Ge$_{3}$K$_{8}$O$_{40}$V$_{13}$ (P1, no. 1) by r2SCAN+U (remark: the magnetic order is undecided) -> total magnetic moment per atom 0.0 Bohr magnetons per atom
Ag$_{3}$F$_{8}$ (silver fluoride) (P2$_{1}$/c, no. 14) by DFT-r2SCAN -> theoretical band-gap energy 0.8 eV
Tl3TaS4 (I-43m), gap: HSE06, wavelength: 589, thickness: 500 by r2SCAN+rVV10 with independent particles and HSE06's gap -> high-frequency dielectric constant ε$_{∞}$ in the independent-particle approximation 6.75
RbKCl (rubidium potassium chloride) (R3m, no. 160) by r2SCAN+rVV10 -> single-layer E$_{vac}$ − E$_{VBM}$ (E$_{vac}$ − E$_{F}$ for a metal) 2.88 eV, vacuum level offset ΔE$_{vac}$ between the two sides of an isolated layer 0.12 eV, theoretical band gap increase from bulk to freestanding monolayer 0.00 eV, total magnetic moment per area of an isolated single layer 0 μB per nm², energy per unit area required to peel a layer from the bulk 27.8 meV/Å^2
Ca$_{2}$AgZn$_{2}$P$_{3}$ (calcium silver zinc phosphide) (P6$_{3}$/mmc, no. 194) by DFT-r2SCAN -> atomic volume 20 Å³/atom
B$_{3}$S$_{6}$Sb (Cc, no. 9) by DFT-HSE06 -> theoretical min. direct gap 3.16 eV
Rh2CuPb (Fm-3m) by DFT-r2SCAN -> atomic volume 15 Å³/atom
Na3Nb3O6(BO3)2 (Cc), gap: G0W0, wavelength: 589, thickness: 500 by G₀W₀@r2SCAN -> one-shot GW gap E$_{g}$ to which the spectrum is adjusted 5.14 eV